- amorphous InGaZnO$_4$, Zn atom (bonded to 4 O at 1.94 to 1.99 Å), undefected host, quenched structure no. 6: LAK on r²SCAN geometries (remark: such values missed their lab check; a learned potential made the glass) quadrupole coupling C_Q of ⁶⁷Zn -14.2 MHz